Simulation summary

Q: What does r²SCAN give for InGaWO6 in P-31c (-0.5% uniaxial strain along [0001])?
A: The strain energy per atom is 0.192 meV per atom and the uniaxial stress σ (positive in tension) is -0.789 GPa.

Q: What does LDA give for Mo2IrO6 in P-3m1 (remark: not the ground state)?
A: The E_form is -1.77 eV per atom.

Task: estimate the LDA result for monoclinic C2H8N2 in P2_1/c (at 1 GPa) (remark: doubtful).
Answer: directionally averaged hole effective mass (harmonic mean) 1.349 m0

Task: estimate the HSE result for tetragonal TiBaO3 in P4mm (-1.2% [110] uniaxial strain).
Answer: calculated Eg^dir 3.560 eV
Experiment gives unstrained TiBaO3 (P4mm) a smallest direct gap of 3.05 eV (298 K, optical absorption).

Task: estimate the PET-OMat-S (machine-learned potential) result for Hf6CuGa2 in P-62m.
Answer: softest optical mode frequency at q = 0 (negative if unstable) 80.21 cm-1

Task: estimate the rVV10 result for monoclinic C5FeS5 in C2/c.
Answer: conduction-band effective mass 2.92 m0

Task: estimate the PET-OMat-S (machine-learned potential) result for trigonal ThLi2N2 in P-3m1.
Answer: second-order elastic constant C44 57.45 GPa, VRH Poisson's ratio 0.260, longitudinal sound velocity vl (polycrystalline) 5.304 km s⁻¹, speed of sound (shear waves, polycrystal) 3.020 km s⁻¹ and θD from the mean sound velocity 424.1 K

Task: estimate the r²SCAN result for rhombohedral Cu2Mo2Nb3 in R3m.
Answer: E_form 0.34 eV per atom

Q: What does MACE-MPA-0 (machine-learned potential) give for hexagonal Al3ZnNiPtZr3 in P-6?
A: The second-order elastic constant C44 is 77.18 GPa, the VRH Poisson's ratio is 0.318, the longitudinal sound velocity vl (polycrystalline) is 5.186 km s⁻¹, the speed of sound (shear waves, polycrystal) is 2.677 km s⁻¹ and the θD from the mean sound velocity is 346.1 K.

Task: estimate the PBEsol+SOC result for hexagonal Ni5Co in P-62m.
Answer: N(E) within ~0.2 eV of EF 1.529 states/eV per atom, maximum local spin moment 1.770 Bohr magnetons and largest orbital moment magnitude on any atom 0.072 Bohr magnetons

Q: What does r²SCAN give for orthorhombic CoFe2 in Cmcm?
A: The N(E) within ~0.2 eV of EF is 0.371 states/eV per atom, the near-EF spin polarization is -33.22 %, the maximum local spin moment is 2.877 Bohr magnetons and the orbital magnetic moment of the most magnetic element is 0.042 Bohr magnetons.

Task: estimate the HSE result for NaCu2VS4 in P-42m (+2.4% uniaxial strain along [110], other dimensions held).
Answer: conduction-band effective mass 2.73 m0